First-principles data

A Zr(La) center in LaMg4Ba3 [P4/mmm] (1/4 substitution) was studied in r²SCAN+D3(BJ)-ATM, where its substitutional energy equals 0.84 eV.
A Ni(Pd) center in Sn3Au2Pd [R-3c] (1/4 substitution) was studied in PET-OMat-S (machine-learned potential), where its substitutional energy equals 0.76 eV.
An Al(Pb) center (site 1 of 2) in Pb4MgS5 [C2/m] (1/12 substitution) was studied in r²SCAN, where its substitutional energy equals 0.13 eV.
Within PBEsol, a Zn(Cd) center (site 1 of 3) in Hg5Cd3Se8 [Pm] (1/6 substitution) is found to have a substitutional energy of -0.09 eV.
A Nb(Ti) center in Ag3Ti3S8 [R-3m] (1/6 substitution) was studied in BEEF-vdW, where its substitutional energy equals 0.86 eV.
As substituting for C in CsAgC2 [P42/mmc] (1 in 16) was studied in PBEsol, where its substitutional energy equals 1.52 eV.
A Ge(Al) center in AlNbZrC [P63mc] (1/8 substitution) was studied in PET-OMAD-S (machine-learned potential), where its substitutional energy equals -0.51 eV.
Within LDA, a F(O) center in lanthanum titanium trioxide [R-3c] (1/18 substitution) (remark: doubtful: it includes the strain energy of another functional's geometry) is found to have a substitutional energy of 1.43 eV.
A Se(I) center in CaCs2Cl2I2 [I4/mmm] (1/10 substitution) was studied in PBEsol+D3(BJ) (remark: doubtful: it includes the strain energy of another functional's geometry), where its substitutional energy equals 3.04 eV.
An Au(Zn) center in zinc telluride [P6422] (1/12 substitution) was studied in WC (remark: doubtful: it includes the strain energy of another functional's geometry), where its substitutional energy equals 0.92 eV.
Within LDA, a Cl(S) center in BiSc2S [R-3m] (1/7 substitution) (remark: doubtful: it includes the strain energy of another functional's geometry) is found to have a substitutional energy of 1.21 eV.
P substituting for N in La6Sn2NO [Fm-3m] (1 in 4) was studied in PBEsol (remark: doubtful), where its substitutional energy equals 1.86 eV.
Within r²SCAN, a Ga(In) center (next to 3 As and 1 P) in CuPt-ordered In2PAs [R3m] (1/14 substitution) is found to have a substitutional energy of -0.17 eV.
An Ag(Cu) center in Cu2LaSb2Se2O4 [Fmmm] (1/6 substitution) was studied in r²SCAN+rVV10 (remark: doubtful: the cells may differ in a second way, such as a distortion that only some of them made, so their differences needn't come from the stated change), where its substitutional energy equals 0.23 eV.
A Fe(Ag) center in silver gallium telluride [I-42d] (1/8 substitution) was studied in MACE-MPA-0 (machine-learned potential), where its substitutional energy equals 1.17 eV.
Within HSE06, Ge substituting for Sb in In4As3Sb [P1] (1 in 4) (remark: doubtful: it includes the strain energy of another functional's geometry) is found to have a substitutional energy of 1.13 eV.